| compound | space group | case | method | remark | result |
|---|---|---|---|---|---|
| zinc-blende GaAs | F-43m | Cu on Ga's site next to Si on As's site, in its lowest form at each charge | DD-r2SCAN | the pair may not be bound | lowest principal value of the elastic dipole tensor for q = -2, EF = E_VBM (positive = expansive) -6.9 eV; elastic dipole tensor, middle principal component, q = -2, EF at VBM, positive if the defect expands the lattice 0.0 eV; maximum eigenvalue of the elastic dipole tensor Pij for q = -2 and EF = E_VBM (positive = expansive) 0.0 eV |
| bilayer of a-ZrO2 on top of a-Al2O3 | - | O atom (bonded to 4 Zr at 2.11 to 2.36 Å; 2.2 Å from the defect's centre; 5.9 Å into the amorphous ZrO2 from the interface) at an O vacancy (charge +1; spin moment 1 μB; 5.6 Å into the amorphous ZrO2 from the interface) in a stack | PBEsol ΔSCF on HSE06 geometries | atoms' shifts narrowly missed their lab check; one small model of the interface; the mean of any spin-split line; includes a wider rearrangement of the stack | EB − ⟨EB⟩ for O 1s (average taken inside the amorphous ZrO2 without the defect) 0.58 eV |
| 1st TS of Sn-O scission in SnO2 wet etching (etchant H3PO4, water solvent, cluster model Sn(OH)3-OSn(OH)3) | - | 4 further explicit waters, etchant at 1 mol/L, a path on which the metal first binds the new group; at this point: Sn-O forms | ωB97M-V/SMD//B3LYP-D4 | - | Wiberg index of the scissile Sn–O bond to the leaving group 0.52; intrinsic atomic orbital (IAO) charge on the Sn center 1.98 e; IAO atomic charge on the departing O atom -0.85 e; Wiberg bond order (WBO) of the forming tin–oxygen bond 0.07 |
| Pca2₁ Hf0.5Zr0.5O2 with 3.12% Ba on cation sites, compensated by vacancies on 1.56% of O sites | - | (001) film, εxx = εyy = +2%, single SQS cell (Zr16Hf15BaO63), lowest unconstrained switching pathway found, 32 f.u. switched | HSE06 on r2SCAN+rVV10 geometries | not checked against measurements; the path passes a structure below both polar states; its saddle is one of uniform reversal | polarization reversal barrier 12.6 meV per formula unit |
| non-crystalline In–Ga–Zn oxide with [In]:[Ga]:[Zn] = 3:1:2 | - | Ga atom (bonded to 4 O; 3.88 Å from the defect) at an O vacancy (charge 0; the missing O was bonded to 4 In; nearest metals In at 2.0 Å, In at 2.1 Å, In at 2.2 Å, In at 2.6 Å and Ga at 3.5 Å) | r2SCAN | not checked against measurements; a learned potential made the glass; includes a lasting rearrangement of the glass; with the core hole its sign may differ | initial-state Ga 1s binding energy relative to the average for gallium in the defect-free film -0.14 eV; defect-induced initial-state shift in the Ga 1s binding energy of the same atom 0.06 eV |
| hydrogen interstitial defect in amorphous In-Si-Zn oxide of metal composition In:Si:Zn = 3:1:2 | - | simulation cell of 145 atoms, sample ID 2 | HSE06 + transition-state theory with r2SCAN prefactors | a learned potential made the glass; the activation energy is too high, to judge by measurements on In-Ga-Zn oxides | Arrhenius activation energy of the defect diffusivity (q = +1, 100–400 °C) 1.30 eV; log10 of the frequency factor D0 for diffusion in cm²/s, charge +1, 100–400 °C -1.6 |
| amorphous In-Zn-O with In:Zn = 1:1 | - | Zn atom (bonded to 4 O at 1.91 to 2.05 Å), pristine, quenched model 7 | LAK on r2SCAN geometries | such values missed their lab check; a learned potential made the glass | ⁶⁷Zn quadrupole coupling C_Q (eQV_zz/h) 26.7 MHz |
| reaction SiH3CH3* → SiH2CH3* + H* on Si-terminated NbSi2(10-12) precovered with 3.9 N(CH3)2 per nm² | - | simulation cell of 1.53 nm² in the surface plane | optB88-vdW//rev-vdW-DF2 | the same calculation in rev-vdW-DF2 missed its lab check on clean surfaces' barriers; the layer rearranges into a higher form than its reference, and a lower one may exist; any barrier to entering the layer is left out | apparent activation energy relative to the gas-phase reactant 0.07 eV |
| near-interfacial V_O defect with one F atom added, a-Al2O3 on a-SiO2 | - | distance from interface 1 into the amorphous Al2O3: 0.6 Å | r2SCAN | one site in one model; a lower structure may be missing; includes a wider rearrangement of the stack; an unsure charge correction; not checked against measurements | Eb(F) referenced to F interstitial 4.7 Å inside a-SiO2, bound > 0, EF = EV of a-Al2O3 4.37 eV |
| gas-phase dissociation Zr(SiH3)(NMe2)3 → Zr(SiH3)(NMe2)2 + NMe2 | - | - | r2SCAN-D4//ωB97X-D3(BJ) | not checked against measurements | bond strength (BDE, 0 K) 3.78 eV |
| amorphous In-Ga-O with In:Ga = 1:1 | - | O atom (bonded to 2 In and 1 Ga; 3.80 Å from the defect) at an O vacancy holding one H (charge +1; as H on metal; the missing O was bonded to 3 Ga; nearest metals Ga at 1.7 Å, Ga at 2.0 Å, Ga at 2.3 Å, Ga at 3.3 Å and In at 3.5 Å) | HSE06 on r2SCAN geometries | such values missed their lab check; a learned potential made the glass | ¹⁷O quadrupolar coupling constant C_Q 5.21 MHz |
| amorphous In-Ga-O with In:Ga = 1:2 | - | O atom (bonded to 2 In and 2 Ga; 2.42 Å from the defect) at an O vacancy holding one H (charge -1; as H on metal; the missing O was bonded to 1 In and 2 Ga; nearest metals Ga at 1.5 Å, In at 1.6 Å, Ga at 2.3 Å, Ga at 3.3 Å and In at 3.4 Å) | LAK on r2SCAN geometries | such values missed their lab check; a learned potential made the glass; metals trap two of the electrons, and in HSE06 such forms are almost never as stable as charge +1 | ¹⁷O quadrupolar coupling constant C_Q 2.25 MHz |
| non-crystalline In–Ga–Zn oxide with [In]:[Ga]:[Zn] = 5:1:3 | - | Zn atom (bonded to 4 O; 3.01 Å from the defect) at an O vacancy holding one H (charge +1; as H on metal; the missing O was bonded to 3 In and 1 Zn; nearest metals Zn at 1.9 Å, In at 2.1 Å, In at 2.2 Å, In at 2.8 Å and Zn at 3.0 Å) | LAK on r2SCAN geometries | such values missed their lab check; a learned potential made the glass | ⁶⁷Zn quadrupole coupling C_Q (eQV_zz/h) -26.8 MHz |
| Co diffusion along the coincidence interface of Cu(111) with N-terminated WC-type TaN(0001) | - | matched at 4:3 surface cells, rotated by 30°, TaN strained by -0.6% and -0.6% | PBEsol | the same calculation in r2SCAN missed its lab check; an idealized interface | total activation energy for diffusion along [-101] 1.59 eV; total activation energy for diffusion along [1-21] 1.59 eV; activation energy in the easiest direction minus the bulk value -0.77 eV; Ea,gb(min) − Ea,bulk + ΔE_seg -1.25 eV |
| Ga1 In1 O4 Zn1 | P2/m | zinc-site vacancy adjacent to tungsten incorporated on the indium sublattice, row-ordered Ga/Zn, charge state 0, S = 1/2, In site with 6 O neighbors at an average distance of 2.19 Å, approximately C1 symmetry | DD-PBE0 on HSE06 geometries | sensitive to the k-mesh | total net spin on gallium atoms 0.01 electrons; total net spin on indium atoms 0.04 electrons; total net spin on oxygen atoms 0.19 electrons; total net spin on tungsten atoms 0.76 electrons; total net spin on zinc atoms 0.01 electrons |
| gas-phase reaction Pt(acac)2 + NH2 → Pt(CH3C(O)CHC(CH2)O)(acac) + NH3 | - | acac: acetylacetonate | PBE0-D3(BJ)//ωB97X-D3(BJ) | the same calculation in ωB97M-V missed its lab check on activation energies | enthalpy barrier at 298 K with respect to the free reactants on the doublet potential energy surface 9.2 kJ/mol |
| a single Al adatom on Cu(100) under 3% of biaxial tension | - | - | transition-state theory on r2SCAN+rVV10 | not checked against measurements | hopping rate per path in the easiest direction at 25 °C 390 s⁻¹; hopping rate per path in the easiest direction at 100 °C 44000 s⁻¹; hopping rate per path in the easiest direction at 250 °C 9.8e+06 s⁻¹; hopping rate per path in the easiest direction at 400 °C 2e+08 s⁻¹ |
| 4H-SiC | P63mc | Ti on Si's site next to interstitial C, 4H polytype, charge -1, spin 1/2, on the quasi-cubic site of Si, about Cs symmetry, nucleus: Ti with 5 C at 1.91 to 2.09 Å, part of the defect, 1.91 Å from the atom with the most spin | DD-PBE0 on HSE06 geometries | - | local spin population from Voronoi analysis 0.141 electrons |
| anatase (TiO2) | - | yttrium incorporated on the titanium sublattice adjacent to nitrogen incorporated on the oxygen sublattice, charge -1, spin 1/2, about C2v symmetry, nucleus: O with 3 Ti at 1.92 to 1.99 Å, 2.7 Å from the atom with the most spin, mean of 4 alike | r2SCAN on HSE06 geometries | this charge is never the stable one | ¹⁷O nuclear quadrupole coupling e²Qq/h -0.78 MHz; local spin population from Voronoi analysis 0.044 electrons |
| alpha-Al2O3 | R-3c | hydrogen interstitial adjacent to hafnium incorporated on the aluminum sublattice, minimum-energy configuration at every charge state | HSE06 | the supercell may bias an open shell's anisotropy; not checked against measurements | formation enthalpy change ΔHf of the defect (q = -1, EF = E_VBM) at -1.5% hydrostatic volumetric strain 369 meV; formation enthalpy change ΔHf of the defect (q = -1, EF = E_VBM) at +1.5% hydrostatic volumetric strain -359 meV; change in defect formation energy at -2% biaxial strain in the (001) plane for charge state -1, with the Fermi level at the VBM 977 meV; change in defect formation energy at +2% biaxial strain in the (001) plane for charge state -1, with the Fermi level at the VBM -1143 meV; formation energy at -1% strain under [100] uniaxial stress relative to the unstrained crystal, charge state -1, energetically most favourable orientation, Fermi level at the valence band maximum 153 meV; formation energy at +1% strain under [100] uniaxial stress relative to the unstrained crystal, charge state -1, energetically most favourable orientation, Fermi level at the valence band maximum -235 meV |
| clean Ge(100)-p(2×2) with buckled dimers | - | C atom (in C2H6N; bonded to 3 H and N; one of 2 alike) of the adsorbed product of the step ZrCp(NMe2)3 → Zr(C5H5)(NMe2)2* + NMe2*, adsorbed at a surface density of 0.78 × 10¹⁴ per cm² | HSE06 ΔSCF on r2SCAN+rVV10 geometries | its lab check passed, but had no case like this; the product may have lower forms | C 1s binding energy (referenced to the vacuum level of the adsorbate-free surface, calibrated to one measured line) 289.89 eV |
| exchange reaction HfF4(g) + Al(N(CH3)2)3(g) → Hf(N(CH3)2)F3(g) + Al(N(CH3)2)2F(g) | - | - | collision theory for hard spheres 5 Å across | not checked against measurements; no saddle was found, and the real rate may be far lower; the pair may be trapped as a complex | log10 k∞ at 100 °C (upper limit, k∞ in cm³ molecule⁻¹ s⁻¹) -9.7; log10 k∞ at 200 °C (upper limit, k∞ in cm³ molecule⁻¹ s⁻¹) -9.6; log10 k∞ at 300 °C (upper limit, k∞ in cm³ molecule⁻¹ s⁻¹) -9.6; log10 k∞ at 400 °C (upper limit, k∞ in cm³ molecule⁻¹ s⁻¹) -9.5 |
| C1 N1 Ti2 | I41/amd | chlorine trapped by the titanium vacancy | PBEsol on rescaled r2SCAN geometries | not checked against measurements; the lowest interstitial has a host atom off its site, which may take a high barrier to reach; in the undisturbed crystal it would dissolve less, bind to vacancies much more strongly and perhaps move faster; the small cell strains the interstitial, raising its energy | log10 of the vacancy concentration per host atom required to trap 50% of the Cl at 100 °C -78.1; log10 of the vacancy concentration per host atom required to trap 50% of the Cl at 400 °C -43.4; log10 of the vacancy concentration per host atom required to trap 50% of the Cl at 800 °C -27.2 |
| non-crystalline In–Ga–Zn oxide with [In]:[Ga]:[Zn] = 10:1:1 | - | In atom (bonded to 6 O; to 5 O without the defect; 2.75 Å from the defect) at interstitial H (charge +1; as a hydroxyl; nearest metals Ga at 2.4 Å, In at 2.6 Å, In at 2.8 Å, In at 2.9 Å and Zn at 3.2 Å) | r2SCAN | such values missed their lab check, which had only other elements; a learned potential made the glass; includes a lasting rearrangement of the glass | C_Q(¹¹⁵In) -239 MHz; asymmetry parameter η of the electric field gradient tensor 0.64 |
| bare Mo(110) | - | band of the antisymmetric deformation of CH3 bonded to three Mo (mixed with the umbrella of CH3 bonded to three Mo; the lower in wavenumber of 2 such; one mode per cell) at the reacting site after the step OMe* → O* + CH3* (earlier: OMe is adsorbed alone), 1.1 nm² cell | PBEsol | such values missed their lab check in r2SCAN+rVV10; the product may have lower forms | harmonic frequency 1168 cm^-1 |
| (2×2)-O/Ru(0001), 0.25 ML in hcp hollow sites | - | band of the symmetric C-H stretch of CH3 bonded to Al (one mode per cell) at the reacting site after the step AlMe3 → AlMe2* + Me*, lateral cell size 1.0 nm² | rev-vdW-DF2 | the product may have lower forms | d_avg of the bonds involved in the stretching mode 1.103 angstrom |
| amorphous In2O3 | - | In atom (bonded to 6 O; 2.99 Å from the defect) at interstitial H (charge +1; as a hydroxyl; nearest metals In at 2.4 Å, In at 2.6 Å, In at 2.7 Å, In at 2.9 Å and In at 3.0 Å) | LAK on r2SCAN geometries | such values missed their lab check, which had only other elements; a learned potential made the glass | C_Q(¹¹⁵In) 227 MHz |
| gaseous WI2 | - | name: tungsten diiodide | binary-encounter-Bethe (BEB) theory on G0W0 levels//ωB97X-D3(BJ) | not checked against measurements | peak electron-impact TICS 17.5 Å²; energy of the electron-impact ionisation cross-section maximum 54 eV |
| MgZnO2:Ce (space group Pmc2₁) with Ce substituting 12.5% of Zn, [Ce_Zn] = 2.6×10²¹ cm⁻³ | - | periodically doped ordered alloy, neutral impurities, r2SCAN cell parameters from before doping, excluding SOC | HSE06 on r2SCAN geometries | not checked against measurements | calculated majority-spin in-gap impurity band centroid above the valence band edge 2.63 eV; calculated minimum energy E_min of the impurity-derived majority-spin gap states (vs. VBM) 2.62 eV; calculated E_top − E_VBM of the majority-spin in-gap impurity band 2.63 eV; occupancy of the majority-spin in-gap impurity band 100 %; proportion of the impurity-induced majority-spin gap states residing on cerium 99 %; in-gap IB weight on the NN atoms of Ce (majority spin, ↑) 0.0 % |
| amorphous Ga-Zn-O with Ga:Zn = 2:1 | - | Ga atom (neighbours O at 1.84, 1.86 and 1.86 Å; H at 1.66 Å; nearest metal Zn at 2.73 Å; 1.66 Å from the defect) at an O vacancy holding one H (charge +1; as H on metal; the missing O was bonded to 3 Ga; nearest metals Ga at 1.8 Å, Ga at 1.9 Å, Ga at 2.9 Å, Ga at 3.5 Å and Zn at 3.5 Å) | LAK on r2SCAN geometries | such values missed their lab check; a learned potential made the glass | ⁷¹Ga quadrupole coupling constant (C_Q) -9.8 MHz; asymmetry parameter η of the electric field gradient tensor 0.69 |
| Si3H8* → SiH3SiH2SiH2* + H* on Co/Si-terminated CoSi(100) with 1.9 Cp/nm² preadsorbed | - | simulation cell of 1.56 nm² in the surface plane | RPBE//rev-vdW-DF2 | the clean surface's cell may differ in width; the clean surface's value is doubtful | change in apparent activation energy relative to the clean surface, both measured from the gas phase 0.80 eV |
| clean monoclinic HfO2(-111) surface | - | etch step *OH + *OH → *O + H2O(g) (H2O forming from OH and a neighbouring OH; once the site has reacted with 2 HF), lateral cell area of 1.31 nm² | r2SCAN+rVV10 | not checked against measurements; a higher saddle may lie on the way; the initial surface may have a lower form; the reference surface relaxed to a lower form; the saddle covers only a later part of the step | E_act 1.75 eV |